1. α-cristobalite SiO₂(101) slab bearing 4.9 single silanols (≡Si-OH) per square nanometer of surface, band of the Si-O stretch of OH bonded to Si (mixed with the motion of the slab's own bonds; 3 modes per cell) at the reacting site after the step O-H* + SiMe3(NMe2) → O-SiMe3* + HNMe2, 1.6 nm² cell: r²SCAN+rVV10 (remark: the product may have lower forms) mean bond distance of the stretching bonds 1.624 Å, longitudinal Cartesian force constant between the bonded atoms 27.5 eV/Å², relative weight of the specified vibration in the band 63 %